According to GFN1-xTB (tight binding), rock-salt TiN has a G_Hill of 103.6 GPa, a modulus of elasticity (Hill average) of 271.4 GPa, a C11 of 377.0 GPa, a C12 of 167.8 GPa, a C44 of 103.0 GPa and a polycrystalline Poisson's ratio ν (Hill average) of 0.309. Experimentally, it has a shear modulus of 192 GPa (cubic), a Young's modulus of 343 GPa, a C11 of 631 GPa (cubic), a C12 of 165 GPa (cubic), a C44 of 163 GPa (cubic) and a Poisson's ratio of 0.25.